DFT (LDA) predicts that a bilayer of GaSe-type GaInS2 (S-Ga-In-S from the bottom) on SnSe2 in AbC BccB stacking (stacking sequence read from the bottom up, capital letters denote anions, lattice-matched by strain) (remark: not checked against measurements) has an energy relative to AbC AbbA stacking of 6.71 meV per unit cell, a vertical distance between the nearest atomic planes of adjacent layers of 2.952 Å, a change in electrostatic potential from the bottom vacuum to the top vacuum of -276.5 mV, an interlayer shear frequency ω_S in the rigid-layer model of 15.5 1/cm and an interlayer breathing mode of rigid layers of 28.6 1/cm.

r²SCAN+rVV10 gives a parallel bilayer of GaSe-type AlSe on ZrS2 with its upper layer shifted 5/12 of the cell's long diagonal from AbC CaaC stacking (sites lettered from the bottom, anions in capitals, strained to a common lattice, AbC AbbA is at 1/3) (remark: not checked against measurements) an energy relative to AbC AbbA stacking of 9.12 meV per unit cell, a vertical distance between the nearest atomic planes of adjacent layers of 3.230 Å and a change in electrostatic potential from the bottom vacuum to the top vacuum of 101.7 mV.

HSE06-D3(BJ) on r²SCAN+rVV10 geometries gives a parallel bilayer of GaSe-type AlSe on PtSe2 in AbC BccB stacking (stacking sequence read from the bottom up, capital letters denote anions, lattice-matched by strain) (remark: not checked against measurements; sensitive to the layer spacing, which this method didn't relax) an energy relative to AbC AbbA stacking of 9.91 meV per unit cell.